Calculated properties

Task: estimate the optB88-vdW//rev-vdW-DF2 result for triclinic tantalum tetraiodide [P-1] (remark: not checked against measurements).
Answer: harmonic enthalpy of formation at 298 K (from solid Ta and I2 gas at 1 bar) -0.810 eV/atom

Task: estimate the optB88-vdW//rev-vdW-DF2 result for c-boron phosphide (remark: not checked against measurements).
Answer: harmonic enthalpy of formation at 298 K (from α-boron and black phosphorus) -0.450 eV/atom

Q: What does rev-vdW-DF2 give for rhombohedral vanadium(III) fluoride [R-3c] (remark: not checked against measurements; open d shells are described poorly without a U)?
A: The harmonic enthalpy of formation at 298 K (from solid V and F2 gas at 1 bar) is -2.951 eV/atom.

Task: estimate the r2SCAN+rVV10//rev-vdW-DF2 result for α-AlF3 [R-3c] (remark: not checked against measurements).
Answer: harmonic enthalpy of formation at 298 K (from solid Al and F2 gas at 1 bar) -3.890 eV/atom

Q: What does optB88-vdW//rev-vdW-DF2 give for orthorhombic tungsten(II) chloride [Cmce] (remark: not checked against measurements)?
A: The harmonic enthalpy of formation at 298 K (from solid W and Cl2 gas at 1 bar) is -0.909 eV/atom.

Task: estimate the rev-vdW-DF2 result for tetragonal dihafnium silicide [I4/mcm].
Answer: harmonic enthalpy of formation at 298 K -0.725 eV/atom

Q: What does r2SCAN+rVV10//rev-vdW-DF2 give for hexagonal pentatitanium trisilicide [P6<sub>3</sub>/mcm]?
A: The harmonic enthalpy of formation at 298 K is -0.831 eV/atom.

Task: estimate the optB88-vdW//rev-vdW-DF2 result for tetragonal dinickel boride [I4/mcm] (remark: not checked against measurements).
Answer: harmonic enthalpy of formation at 298 K -0.250 eV/atom